First-principles data

YThCoC2 (I4mm); r2SCAN meta-GGA; largest atomic moment: 1.63 μB; magnetisation: 0.00 T; size of the spin polarisation at Fermi level: 0.00 %; lead of parallel spins over the best other order: -16 meV per magnetic atom
Sr2CrRuO6 (P63mc); r2SCAN meta-GGA; largest atomic moment: 2.00 μB; magnetisation: 0.00 T